{"compound": "CsCl-type TiRu", "method": "PBEsol + Boltzmann transport with electron-phonon scattering", "remark": "the same calculation in r2SCAN missed its lab check on Hall coefficients for a constant mean free path", "ordinary weak-field Hall coefficient at 295 K (negative if electron-like) [×10⁻¹⁰ m³/C]": 7.72, "phonon-limited Hall mobility at 295 K [cm²/(V s)]": 150}
{"compound": "FeSi-type PdAl", "method": "r2SCAN + Boltzmann transport with electron-phonon scattering", "remark": "this method missed its lab check on Hall coefficients for a constant mean free path", "ordinary weak-field Hall coefficient at 295 K (negative if electron-like) [×10⁻¹⁰ m³/C]": 0.893, "phonon-limited Hall mobility at 295 K [cm²/(V s)]": 6.8}
{"compound": "orthorhombic NbPdSi", "space_group": "Pnma", "system": "r2SCAN-relaxed structure, b < a < c", "method": "LAK + Boltzmann transport with a constant relaxation time", "remark": "the same calculation in r2SCAN missed its lab check on Hall coefficients for a constant mean free path", "ordinary weak-field Hall coefficient at 295 K (negative if electron-like) (field along a) [×10⁻¹⁰ m³/C]": -4.22, "ordinary weak-field Hall coefficient at 295 K (negative if electron-like) (field along b) [×10⁻¹⁰ m³/C]": -6.20, "ordinary weak-field Hall coefficient at 295 K (negative if electron-like) (field along c) [×10⁻¹⁰ m³/C]": -2.68, "ordinary weak-field Hall coefficient at 295 K (negative if electron-like) (averaged over directions) [×10⁻¹⁰ m³/C]": -4.37}
{"compound": "NaCl-type ZrP", "method": "RPBE + Boltzmann transport with electron-phonon scattering", "remark": "the same calculation in r2SCAN missed its lab check on Hall coefficients for a constant mean free path", "ordinary weak-field Hall coefficient at 295 K (negative if electron-like) [×10⁻¹⁰ m³/C]": -3.44, "phonon-limited Hall mobility at 295 K [cm²/(V s)]": 12}
{"compound": "orthorhombic YAuAl", "space_group": "Pnma", "system": "r2SCAN-relaxed structure, b < a < c", "method": "LAK + Boltzmann transport with a constant relaxation time", "remark": "the same calculation in r2SCAN missed its lab check on Hall coefficients for a constant mean free path; a component's sign depends on the scattering that is assumed; so anisotropic that a polycrystal's value can lie far from the mean", "ordinary weak-field Hall coefficient at 295 K (negative if electron-like) (field along a) [×10⁻¹⁰ m³/C]": 6.87, "ordinary weak-field Hall coefficient at 295 K (negative if electron-like) (field along b) [×10⁻¹⁰ m³/C]": 1.20, "ordinary weak-field Hall coefficient at 295 K (negative if electron-like) (field along c) [×10⁻¹⁰ m³/C]": 3.25, "ordinary weak-field Hall coefficient at 295 K (negative if electron-like) (averaged over directions) [×10⁻¹⁰ m³/C]": 3.77}
{"compound": "A15 Nb₃Si", "space_group": "Pm3̄n", "system": "r²SCAN geometry", "method": "LAK + Boltzmann transport with a constant relaxation time", "remark": "the same calculation in r2SCAN missed its lab check on Hall coefficients for a constant mean free path; the lattice has imaginary phonons at 295 K in one or more functionals", "ordinary weak-field Hall coefficient at 295 K (negative if electron-like) [×10⁻¹⁰ m³/C]": 0.865}
{"compound": "tetragonal Zr₂PdH₂", "space_group": "I4/mmm", "system": "r²SCAN geometry", "method": "r2SCAN + Boltzmann transport with a constant mean free path", "remark": "this method missed its lab check; the bands' parts of the mean Hall coefficient nearly cancel, so unequal scattering could change even its sign", "ordinary weak-field Hall coefficient at 295 K (negative if electron-like) (field along a) [×10⁻¹⁰ m³/C]": -1.28, "ordinary weak-field Hall coefficient at 295 K (negative if electron-like) (field along c) [×10⁻¹⁰ m³/C]": 0.142, "ordinary weak-field Hall coefficient at 295 K (negative if electron-like) (averaged over directions) [×10⁻¹⁰ m³/C]": -0.808}
{"compound": "orthorhombic MgOs₃B₄", "space_group": "Cmcm", "system": "relaxed using the r2SCAN functional, a the shortest axis and b the longest", "method": "PBEsol + Boltzmann transport with a constant relaxation time", "remark": "the same calculation in r2SCAN missed its lab check on Hall coefficients for a constant mean free path; so anisotropic that a polycrystal's value can lie far from the mean", "ordinary weak-field Hall coefficient at 295 K (negative if electron-like) (field along a) [×10⁻¹⁰ m³/C]": -3.60, "ordinary weak-field Hall coefficient at 295 K (negative if electron-like) (field along b) [×10⁻¹⁰ m³/C]": 1.89, "ordinary weak-field Hall coefficient at 295 K (negative if electron-like) (field along c) [×10⁻¹⁰ m³/C]": -3.17, "ordinary weak-field Hall coefficient at 295 K (negative if electron-like) (averaged over directions) [×10⁻¹⁰ m³/C]": -1.63}